{"formula": "amorphous SiO2 with 4.1 OH per nm²", "case": "reaction O-[C4H12NSi]* + RuCp2 → O-Ru(C5H5)* + [C4H12NSi]C5H5 (RuCp2 = bis(cyclopentadienyl)ruthenium) at a full inhibitor layer of bis(dimethylamino)dimethylsilane (bound by SiMe2(NMe2)2 + H* → SiC4H12N* + C2H7N; 2.1 per nm²), less one molecule per cell,, 1.45 nm² cell, gas at 10 Pa", "xc": "transition-state theory on ωB97M-V//r2SCAN+rVV10", "remark": "not checked against measurements; a higher saddle may lie on the way; from a constrained structure, not a true saddle; one patch of a glass that a learned potential made; the reference layer relaxed to a lower form; the slab has a lower form; with estimated vibrations", "log10 of the net rate per site in s⁻¹, ignoring competing reactions (150 °C)": -37.7, "log10 of the net rate per site in s⁻¹, ignoring competing reactions (250 °C)": -30.7, "log10 of the net rate per site in s⁻¹, ignoring competing reactions (350 °C)": -25.9}